DFT results

## Li2SiO3 (space group Cmc2_1, no. 36), Al substituting for Si (Al(Si)), 1/6 substitution
r²SCAN results
substitution energy: 2.60 eV

## Zr3Fe (space group Cmcm, no. 63), Ru substituting for Fe (Ru(Fe)), 1/6 substitution
r²SCAN results
substitution energy: -1.21 eV

## Mg4La2PtPd (space group Amm2), Lu substituting for La (next to 10 Mg and 3 Pd), 1 in 6
MACE-MPA-0 (machine-learned potential) results
substitution energy: 0.20 eV

## ScRu4Sn3 (space group I4/mmm, no. 139), As substituting for Sn (As(Sn)) (site 2 of 2), 1/12 substitution
LDA results
remark: doubtful: it includes the strain energy of another functional's geometry
substitution energy: 0.41 eV